Simulation summary

According to r²SCAN, an O atom (neighbours In at 2.13 Å (which has 6 O), In at 2.18 Å (3 O), In at 2.22 Å (5 O), In at 2.32 Å (5 O); 2.04 Å from the defect) at an O vacancy holding one H (charge -1; as H on metal; the missing O was bonded to 3 In and 1 Zn; nearest metals In at 1.8 Å, In at 2.0 Å, Zn at 2.1 Å, In at 3.2 Å and In at 3.4 Å) in a-In-Zn-O (cation ratio In:Zn = 2:1) (remark: such values missed their lab check; a learned potential made the glass; it may ionize in a larger cell; metals trap two of the electrons, and in HSE06 such forms are almost never as stable as charge +1; includes a lasting rearrangement of the glass) has a NQCC C_Q for ¹⁷O of -3.11 MHz and an asymmetry parameter η of the electric field gradient tensor of 0.35.

According to LC-ωPBE-D3(BJ)/SMD//B3LYP-D4 with no outer waters, the binding of C₄H₄O₆²⁻ to [Mg(H₂O)₆]²⁺ yielding [Mg(C₄H₄O₆)(H₂O)₅] + H₂O in aqueous solution (ligand, in any protonation state: L-tartrate) (remark: the same calculation in ωB97M-V/SMD missed its lab check; the method's mean absolute error on like measurements is 8.8 log units) has a base-10 logarithm of the binding constant K at 25 °C of 6.7.

At the r²SCAN level, an O atom (bonded to 2 In, 1 Ga and 1 Zn; 3.93 Å from the defect) at an O vacancy (charge +2; the missing O was bonded to 2 In and 1 Zn; nearest metals In at 2.0 Å, In at 2.1 Å, Zn at 2.8 Å, Zn at 3.5 Å and Ga at 3.6 Å) in a-InGaZnO₄ (remark: such values missed their lab check; a learned potential made the glass; includes a lasting rearrangement of the glass) shows a NQCC C_Q for ¹⁷O of 1.13 MHz and an asymmetry parameter η of the electric field gradient tensor of 0.79.

At the a collision-limit estimate on r²SCAN-D4//PBE0-D3(BJ) level, the gas-phase reaction Ir(MeCp)(C2H4)2 → Ir(C2H4)2 + MeCp (remark: not checked against measurements) shows a log₁₀ of the upper-bound high-pressure-limit rate coefficient in s⁻¹ at 200 °C of -15.7, a log₁₀ of the upper-bound high-pressure-limit rate coefficient in s⁻¹ at 300 °C of -9.3 and a log₁₀ of the upper-bound high-pressure-limit rate coefficient in s⁻¹ at 400 °C of -4.9.

According to r²SCAN, V migration by the interstitial mechanism in diamond-cubic Ge in Fd-3m (path: the lowest for long-range travel, charge +1) has a diffusion energy barrier of 0.63 eV.

According to RPBE//r²SCAN+rVV10, the reaction Si-H* + Hf(NMe2)4 → Si-Hf(NMe2)3* + HNMe2 (ligand exchange on a hydrogen-ended surface) on 4H-SiC(0001), with one H on each top Si atom (0.98 nm² surface cell) (remark: not checked against measurements; on the hexagonally stacked one of this polytype's two terraces) has an E_ads of the unreacted molecule (negative = bound) of 0.51 eV and a net reaction energy including product desorption, from separated reactants to separated products of 1.42 eV.

According to ωB97X-D3(BJ), the saddle point for the gas-phase SiCl₄ + Si₂H₆ → SiH₃SiCl₃ + SiH₃Cl silylation reaction (on the singlet potential energy surface) has an imaginary-mode wavenumber (magnitude) of 277 cm-1, a bond length d_Si–Si of the additional intermolecular bond between the reactants of 2.81 angstrom, a Mayer bond order for the extra Si-Si bond linking the two reactants of 0.29 and a total Hirshfeld charge of the reactant 1 fragment of -0.16 e.

According to r²SCAN, Ni/Si-terminated L12 Ni3Si(100) with a flat, clean surface (primitive in-plane cell) has a percentage change in the first interlayer spacing on relaxation of -2.7 %.

According to PBEsol (partly with r²SCAN force constants) + T-matrix and Boltzmann transport, W at the Ga position (W(Ga)) in gallium monoarsenide (q = +1, 2 unpaired spins, without phonon-carrier scattering) (remark: the same calculation in r2SCAN missed its lab check on dopants that give free carriers; the defect's scattering is probably a little low; leaves out scattering by the defect's spin or reorientation) has a defect concentration for a 10% reduction in lattice thermal conductivity at 300 K of 9.9e+18 per cm³ and a defect concentration for a 50% reduction in lattice thermal conductivity at 300 K of 1.7e+20 per cm³.

According to CCSD(T)//ωB97X-D3(BJ), the gas-phase dissociative electron attachment e⁻ + EtSH → CH3CH2S + H⁻ (parent molecule: ethanethiol) (remark: not checked against measurements) has an Eth (thermochemical, 0 K) of 2.95 eV.

According to transition-state theory on optB88-vdW//r²SCAN+rVV10, tetrakis(dimethylamido)molybdenum adsorbed on a full inhibitor layer of bis(dimethylamino)dimethylsilane (bound by SiMe2(NMe2)2 → SiC4H12N* + C2H6N*; 1.3 per nm²) on bare W(110) (1.48 nm² cell, gas at 10 Pa) (remark: not checked against measurements; with estimated vibrations) has a log10 of the equilibrium site occupancy (fraction of sites) by the intact molecule at 250 °C, neglecting reactions of -7.5.

According to r²SCAN+rVV10, the reaction H* + H* → H2(g) (recombinative desorption) at two neighbouring top atoms (Ga-H and Ga-H) on H-covered GaN(0001), strained by +3.0% in its plane (0.75 ML H coverage, 1.11 nm² surface cell) (remark: not checked against measurements) has an energy of reaction to the separated products of 2.33 eV, an energy change of reaction up to the adsorbed products of 2.13 eV and a desorption energy E_des (gaseous product) of 0.20 eV.

At the ωB97M-V//ωB97X-D3(BJ) level, gaseous WCl3(NH2) (name: amidotrichlorotungsten) (remark: the singlet is spin-contaminated, so the true gap is probably about twice this) shows a triplet-to-singlet electronic energy change of 0.24 eV.

At the harmonic transition-state theory on rev-vdW-DF2 level, the surface reaction I2_ads → 2 I_ads at the Al/Ir-terminated (110) surface of IrAl (remark: this method missed its lab check on barriers; no saddle, as the path falls straight to the products; a reactant or product has no intact minimum) shows a log10 of the reverse rate coefficient in s⁻¹ per surface site at 300 °C, for unit coverages of the reacting species of -9.1.

At the HSE06 level, an interstitial Ar atom (Arᵢ) in B-ditantalum pentoxide (remark: this charge state isn't settled) shows a shortest Ar–O bond length, q = +4 of 2.53 angstrom, a shortest Ar–O bond length, q = 0 of 2.34 angstrom and a shortest Ar–O bond length, q = -1 of 2.34 angstrom.

According to PBEsol, monoclinic (P21/c) ZrO2 with In on 12.5% of the cation sites and compensating vacancies on 3.12% of the O sites (stress-free, one quasi-random Zr28In4O62 cell) has a direction-averaged clamped-strain static permittivity of 19.6, a lowest principal static κ at fixed strain of 17.0, an ε2^S (static, ε1^S ≤ ε2^S ≤ ε3^S, principal values) of 20.0 and a maximum principal value of the clamped static dielectric tensor (constant strain) of 21.9.

According to r²SCAN, Be at the Al position adjacent to an Al vacancy (Be(Al)–V(Al)) in aluminium nitride (net magnetization 1 μB (q = -1), 0 μB (q = -2)) (remark: the spin is unsure; may be a broken-symmetry spin state; the pair isn't bound at some charges; such values missed their lab check) has a PL band width W(0 K) for electron capture by the -1 state of 0.45 eV and an emission linewidth at 0 K for hole capture by the -2 charge state of 0.48 eV.

At the r²SCAN level, an O atom (bonded to 1 Ga and 2 Zn; 2.51 Å from the defect) at an O vacancy holding one H (charge +1; as H on metal; the missing O was bonded to 1 In, 2 Ga and 1 Zn; nearest metals Ga at 1.8 Å, Ga at 2.1 Å, In at 2.2 Å, Zn at 2.4 Å and Zn at 3.6 Å) in amorphous 1:2:1 indium-gallium-zinc oxide (remark: such values missed their lab check; a learned potential made the glass) shows a NQCC C_Q for ¹⁷O of 4.20 MHz and an asymmetry parameter η of the electric field gradient tensor of 0.22.

According to PW6B95-D3(BJ)//ωB97X-D3(BJ), the gas-phase reaction HfI4 + cyclo[OSiH2OSiH2OSiH2OSiH2] → Hf(OSiH2OSiH2OSiH2OSiH2I)I3 (second reactant: a molecular model of a siloxane ring of four Si; surface modeled: silica) (remark: not checked against measurements; the new group bends back onto the metal, which a surface may not allow; the bond is only partly broken in the product) has an enthalpy of reaction at 298 K of -14.5 kJ mol⁻¹.

At the PBE0-D3(BJ)/SMD//B3LYP-D4 with 12 explicit outer waters level, the aqueous equilibrium [Si(OH)4] + C2H2O4 ⇌ [Si(C2HO4)(OH)3(H2O)] (ligand, in any protonation state: oxalate) (remark: not checked against measurements, and ωB97M-V/SMD's mean absolute error on binding constants is 1.8 log units) shows a log K at 25 °C of -8.1.

According to rev-vdW-DF2, Ti(CH₃)F₃ adsorbed on the Al-terminated Al₃Ti(110) surface (remark: this method missed its lab check) has a ΔE_form (ref. Ti(s), CH₄(g), HF(g), H₂(g)) of -5.80 eV.

At the harmonic transition-state theory on r²SCAN+rVV10//rev-vdW-DF2 level, the reaction CO* → C* + O* on Rh(111) precovered with 4.0 C per nm² (1.01 nm² cell) (remark: the same calculation in rev-vdW-DF2 missed its lab check on clean surfaces' barriers; the layer rearranges into a higher form than its reference, and a lower one may exist; the slab's lower magnetic state isn't used) shows a log10(k1/s⁻¹), forward step, T = 200 °C of -23.8, a log10(k1/s⁻¹), forward step, T = 300 °C of -17.6, a log10(k1/s⁻¹), forward step, T = 400 °C of -13.2, a log10 of the reverse rate coefficient in s⁻¹ per surface site at 300 °C, for unit coverages of the reacting species of -2.5 and a base-10 logarithm of the reaction probability per incident gas molecule at 300 °C, if not blocked by the layer of -15.8.

At the r²SCAN-D4//ωB97X-D3(BJ) level, gaseous ZrCl3Br (name: bromotrichlorozirconium) (remark: not checked against measurements) shows an adiabatic ionization energy of 10.63 eV, an EA (vertical) of 0.99 eV, an EA_ad of 1.56 eV and an anion vertical detachment energy of 2.08 eV.

According to rev-vdW-DF2//r²SCAN+rVV10, the reaction O-H* + Ru(tmm)(CO)3 → O-Ru(CO)3(tmm·H)* (Ru(tmm)(CO)3 = tricarbonyl(trimethylenemethane)ruthenium) at a full inhibitor layer of bis(dimethylamino)dimethylsilane (bound by SiMe2(NMe2)2 + H* → SiC4H12N* + C2H7N; 1.7 per nm²), less one molecule per cell, on amorphous HfO2 with 6.7 OH per nm² (1.19 nm² cell) (remark: not checked against measurements; one patch of a glass that a learned potential made) has an apparent activation energy relative to the separated reactants of 0.84 eV, an activation barrier from the adsorbed state of 1.59 eV, a ΔETS, inhibited minus uninhibited surface, each at its best site of 0.31 eV and a reaction energy with the products still adsorbed, referenced to the separated reactants of -0.24 eV.

At the r²SCAN with spin–orbit coupling level, Zr₅CuSb₃ in P6₃/mcm (geometry optimized at the r²SCAN level) shows a vF (Fermi-surface average) of 3.95 ×10⁵ m/s.

According to r²SCAN-D4//ωB97X-D3(BJ), dissociative electron capture by gaseous GaO(OH) to give Ga(OH) + O⁻ (remark: not checked against measurements) has an Eth (thermochemical, 0 K) of 1.89 eV.

According to DLPNO-CCSD(T)/CBS//B3LYP-D4 plus ωB97M-V/SMD solvation with no outer waters, the formation of [SiF₄(H₂O)₂] from [SiF₃(OH)(H₂O)] and HF in aqueous solution (remark: not checked against measurements, and ωB97M-V/SMD's mean absolute error on binding constants is 8.1 log units) has a log K at 25 °C of 3.9.

According to r²SCAN+rVV10//rev-vdW-DF2, the loss of one H atom from adsorbed Co(CH₂CHCH₂) to the Co/Si-terminated CoSi(100) surface, leaving Co(CH₂CHCH)* and H* (remark: the same calculation in rev-vdW-DF2 missed its lab check; the energy of spin polarization is rev-vdW-DF2's; the slab's lower magnetic state isn't used) has an activation energy (Ea) relative to the adsorbed reactant state of 0.72 eV.

At the rev-vdW-DF2 level, NH₂* → NH* + H* over Ir(211) with a NH precoverage of 9.1 per nm² (surface cell area 1.09 nm²) (remark: the layer rearranges into a higher form than its reference, and a lower one may exist) shows a r(N···H) of the scissile bond in the transition structure of 1.68 angstrom, a modulus of the imaginary harmonic frequency of the transition structure on a rigid slab of 707 cm-1, a q_Bader(ads) at the TS of -0.44 e and an E_ZPE(TS) − E_ZPE(IS) of -0.22 eV.

At the PBEsol with spin–orbit coupling + Boltzmann transport level, CrB-type HfAl(010), Hf termination, smooth bare surface (slab cut with (Al) as the second layer, 1.00 Å beneath the top one, primitive surface mesh) (remark: the same calculation in r2SCAN missed its lab check on pure metals) shows a degree of diffuse electron scattering, 1 - p (0 when purely specular) of 0.072, a dρ/d(1/t) per surface in the thick-film limit, averaged over transport directions of 1.45 μΩ cm nm, a dρ/d(1/t) per surface in the thick-film limit, J ∥ [100] of 0.31 μΩ cm nm, a dρ/d(1/t) per surface in the thick-film limit, J ∥ [001] of 2.59 μΩ cm nm, a diffuse fraction (1 − p) for the unrelaxed atomic positions, 0 for mirror-like reflection of 0.055 and a surface-scattering contribution to the resistivity–thickness product per surface, thick-film limit, for fully diffuse scattering (p = 0) of 20.05 μΩ cm nm.

According to PBE0-D3(BJ)//ωB97X-D3(BJ), the gas-phase dissociative electron attachment e⁻ + GaH2(OtBu) → GaH(OtBu)⁻ + H (remark: not checked against measurements) has an Eth (thermochemical, 0 K) of 1.73 eV.

At the PBEsol + a wind-force scattering model level, the jump of one solute Ge atom into a neighboring Nb vacancy in Nb in Im-3m (2.86 Å jump with fractional vector 0.5, 0.5, 0.5) (remark: the same calculation in r2SCAN missed its lab check; its sign is often wrong in transition metals) shows an electron-wind coefficient K = Z*_wind ρ for current along the jump (negative for a push along the electron flow) of 71 micro-ohm cm.